Computed values

Q: What does r²SCAN give for Zn diffusing interstitially in 4H-SiC (P6₃mc, no. 186) (path: the lowest for long-range travel within one plane, charge 0) (remark: a rival form or path lies close; a doubtful electronic state; it may have changed its form; not checked against measurements)?
A: The migration barrier at a hydrostatic volume change of -1.5% is 0.834 eV and the migration barrier at +1% strain under uniaxial stress along [100] in the most favourable orientation is 0.860 eV.

Q: What does GGA-PBEsol give for migration of the Zr_Cu–Va_Cu pair in fcc Cu (path: the lowest for long-range travel) (remark: this method missed its lab check)?
A: The migration barrier at a hydrostatic volume change of -1.5% is 0.903 eV, the migration barrier at a hydrostatic volume change of +1.5% is 0.827 eV, the migration barrier at -2% biaxial strain in the (111) plane in the most favourable orientation is 0.963 eV, the migration barrier at +2% biaxial strain in the (111) plane in the most favourable orientation is 0.846 eV, the migration barrier at -1% strain under uniaxial stress along [100] in the most favourable orientation is 0.831 eV and the migration barrier at +1% strain under uniaxial stress along [100] in the most favourable orientation is 0.835 eV.